First-principles data

When a neutral Ge vacancy (next to 3 Ge and 1 Sn) in Sn2Ge3 (space group Cm) (30-atom cell, Sn-rich) is calculated with AM05 (remark: doubtful: it includes the strain energy of another functional's geometry), the formation energy is 0.98 eV. When a neutral As vacancy (VAs) (site 1 of 2) in Ga5NAs4 (space group Imm2) (vs. pure elements, 30 atoms/cell) is calculated with r2SCAN, the formation energy is 2.98 eV. When a neutral vanadium vacancy (Vac_V) (site 4 of 4) in V8GaC4 (space group P-1) (vs. pure elements, 26 atoms/cell) is calculated with MACE-MPA-0 (machine-learned potential), the formation energy is 3.55 eV. When neutral S on the Se site (SSe) in YAgSSe (space group Cmm2) (vs. pure elements, 32 atoms/cell) is calculated with TM (remark: doubtful: it includes the strain energy of another functional's geometry), the formation energy is -0.26 eV. We ran LDA on a neutral H interstitial in Cd4FeOSe4 (space group I-4) (30-atom cell, from the pure elements) (remark: doubtful: it includes the strain energy of another functional's geometry) and found that its formation energy is 0.09 eV. When a neutral Mg vacancy (VMg) in ordered Mg0.5Zn0.5Al2O4 (space group R3m) (vs. pure elements, 56 atoms/cell) is calculated with r2SCAN, the formation energy is 8.99 eV. We ran LDA on a neutral Te vacancy (VTe) in tellurium(IV) bromide (TeBr4) (space group P-1) (supercell size: 30 atoms, chemical potential limit: Br-rich) (remark: doubtful: it includes the strain energy of another functional's geometry) and found that its formation energy is -1.24 eV. We ran HSE06 on a neutral Ir vacancy in Ti3Ir2Pd (space group P4/mmm) (24-atom cell, from the pure elements) (remark: doubtful: it includes the strain energy of another functional's geometry) and found that its formation energy is 2.71 eV. When a neutral F vacancy (VF) (site 2 of 3) in K3Ag2F7 (space group Ccce) (vs. pure elements, 24 atoms/cell) is calculated with HSE06 (remark: doubtful: it includes the strain energy of another functional's geometry), the formation energy is 2.02 eV. We ran LDA on a neutral Te vacancy (VTe) in CuAlSeTe (space group I2_12_12_1) (vs. pure elements, 32 atoms/cell) (remark: doubtful: it includes the strain energy of another functional's geometry) and found that its formation energy is 3.10 eV. We ran MS1 on a neutral Se-on-Pb antisite in PbCdSeTe (space group R3m) (28-atom cell, from the pure elements) (remark: doubtful: it includes the strain energy of another functional's geometry) and found that its formation energy is 1.75 eV. When a neutral As vacancy (VAs) (site 3 of 4) in ordered In0.625Ga0.375As0.5Sb0.5 (space group P1) (vs. pure elements, 32 atoms/cell) is calculated with MACE-MPA-0 (machine-learned potential), the formation energy is 1.53 eV. When a neutral Al vacancy (VAl) in YAlGe (space group I4/mmm) (vs. pure elements, 30 atoms/cell) is calculated with r2SCAN, the formation energy is 0.25 eV. We ran r2SCAN on a neutral Ti-on-Ta antisite in TiTa2NbMo4 (space group R-3m) (32-atom cell, from the pure elements) and found that its formation energy is 0.41 eV. When neutral Al on the In site (AlIn) in ordered ZnIn1.5Al0.5O4 (space group R-3m) (vs. pure elements, 28 atoms/cell) is calculated with HSE06 (remark: doubtful: it includes the strain energy of another functional's geometry), the formation energy is -3.73 eV. When neutral Zr on the Pt site (ZrPt) in Zr2PtGa3 (space group P6_3/mmc) (vs. pure elements, 36 atoms/cell) is calculated with mBEEF (remark: doubtful: it includes the strain energy of another functional's geometry), the formation energy is 2.45 eV. When neutral Ni on the Zr site (NiZr) in Zr3Ni4Si2 (space group P31m) (vs. pure elements, 27 atoms/cell) is calculated with PBEsol, the formation energy is 2.01 eV. We ran MACE-MPA-0 (machine-learned potential) on neutral Al on the Sb site (AlSb) in ordered In0.75Al0.25As0.75Sb0.25 (space group Pmm2) (vs. pure elements, 32 atoms/cell) and found that its formation energy is 1.35 eV. When a neutral Sb interstitial (Sb_i) in LiCaSb (space group Pnma) (vs. pure elements, 24 atoms/cell) is calculated with BEEF-vdW (remark: doubtful: it includes the strain energy of another functional's geometry), the formation energy is 3.10 eV. We ran r2SCAN on a neutral Se interstitial in Pt5SSe9 (space group P3m1) (45-atom cell, from the pure elements) (remark: doubtful: it includes the strain energy of another functional's geometry) and found that its formation energy is 2.03 eV. We ran HSE06 on a neutral Br vacancy (VBr) (5-fold site) in K4GaBr5 (space group I4) (vs. pure elements, 30 atoms/cell) and found that its formation energy is 3.68 eV. We ran HSE06 on a neutral Ta vacancy (Vac_Ta) (next to 1 Ta, 3 Ti and 12 V) in TiTa3V8 (space group P3m1) (vs. pure elements, 36 atoms/cell) (remark: doubtful: it includes the strain energy of another functional's geometry) and found that its formation energy is 5.52 eV. We ran HSE06 on a neutral Te vacancy (VTe) (site 1 of 3) in ordered CdSe0.5Te0.5 (space group Pmm2) (vs. pure elements, 24 atoms/cell) (remark: doubtful: it includes the strain energy of another functional's geometry) and found that its formation energy is 2.84 eV. When a neutral Ru vacancy in RuRh5Pd2 (space group I4/mmm) (32-atom cell, from the pure elements) is calculated with LDA (remark: doubtful: it includes the strain energy of another functional's geometry), the formation energy is 2.45 eV.